compound & case & method & remark & NQCC C_Q for ¹⁷O [MHz] \\
\hline
amorphous InGaZnO4 with a low mass density of 5.53 g cm⁻³ & O atom (bonded to 2 In and 1 Ga; 3.40 Å from the defect) at an O vacancy (charge +2; the missing O was bonded to 2 In and 1 Ga; nearest metals In at 2.2 Å, Ga at 2.3 Å, In at 2.4 Å, In at 3.3 Å and Ga at 3.6 Å) & LAK on r2SCAN geometries & such values missed their lab check; a learned potential made the glass & 4.18 \\